DFT results

According to HSE06 on r²SCAN geometries, an In atom (neighbours O at 2.01, 2.03, 2.07 and 2.10 Å; nearest metal Ga at 3.30 Å; 4.75 Å from the defect) at an O vacancy holding one H (charge 0; as H on metal; the missing O was bonded to 2 In and 1 Ga; nearest metals Ga at 1.7 Å, In at 2.7 Å, Zn at 3.3 Å, Ga at 3.3 Å and In at 3.4 Å) in a-InGaZnO4 at a low density of 4.75 g/cm³ (remark: not checked against measurements; a learned potential made the glass; this method's Ga and In couplings were 30 to 70% too small in two measured radicals; the isotropic part lacks core polarization) has a ¹¹⁵In hyperfine tensor average (A_xx + A_yy + A_zz)/3 of 53.4 MHz, a ¹¹⁵In hyperfine interaction along the principal axis of weakest coupling of 52.4 MHz, a ¹¹⁵In HFCC (intermediate-magnitude principal component) of 52.9 MHz and a largest-magnitude eigenvalue of the In-115 hyperfine matrix of 54.8 MHz.